Calculated properties

- spinel cadmium manganite: r2SCAN+U incompressibility 132 GPa
- IrO3 (P6322): r2SCAN meta-GGA incompressibility 195 GPa
- tetragonal lanthanum magnesium silicide (La2MgSi2) (P4/mbm, No. 127): r2SCAN meta-GGA incompressibility 65 GPa
- SrAsH (R3m): r2SCAN meta-GGA incompressibility 37 GPa